Computed values

We ran RPBE on r2SCAN geometries on Fe on V's site in VN in P-6m2 (rich limits set by the pure elements or spontaneous vacancies, ignoring other compounds) (remark: not checked against measurements) and found that its Fe impurity formation energy in the V-rich limit, referenced to bulk Fe is 2.66 eV and its Fe impurity formation energy in the N-rich limit, referenced to bulk Fe is 0.71 eV.
We ran r²SCAN on Mo_{Nb} in NbAl₃ in #139 (rich limits from the elemental reference phases or the onset of spontaneous vacancy formation, neglecting secondary compound phases) (remark: not checked against measurements) and found that its Mo impurity formation energy in the Nb-rich limit, referenced to bulk Mo is 0.43 eV and its Mo impurity formation energy in the Al-rich limit, referenced to bulk Mo is -1.49 eV.